Hf2 Mn3 Ni1 [#194] (double counting: fixed, bands: r2scan, kelvin: 600, wavelength: 5000) was studied in r2SCAN+DMFT at 600 K with a fixed double counting, paramagnetic, from the conductivity under 0.5 eV, where its plasma energy of the conductivity under 0.5 eV by DMFT equals 4.27 eV.
Within r2SCAN, from the optical spectrum, Cu3 Pt2 Tb1 [#191] is found to have a plasma energy of the free electrons of 4.61 eV.
The (10-11) surface of InGaS3 [P61] was studied in r2SCAN+rVV10, where its surface energy equals 0.57 J/m².
Within r2SCAN+rVV10, Cs2AsTe3 [P21/c] is found to have a shear modulus of 7 GPa and a Young's modulus of 18 GPa.
Within HSE06, K1 La2 Nb1 O6 [#14] is found to have a volume of 15.8 Å³ per atom.
Cu4 Ge1 La1 P2 [#129] was studied in r2SCAN+rVV10, where its magnetic moment equals 0.00 μB per atom.
Na2 P1 Pd1 [#63] was studied in r2SCAN+rVV10, where its volume equals 19.8 Å³ per atom.
Within r2SCAN, AlAsO<sub>4</sub> (aluminum arsenate) [#82] is found to have a hole mass in the heaviest direction of 20.28 mₑ, a holes' distance to the next band at their edge of 0.00 eV, a holes' least distance to the next band, among the states near their edge of 0.00 eV and a distance from the holes' edge to the other spin's of 0.00 eV.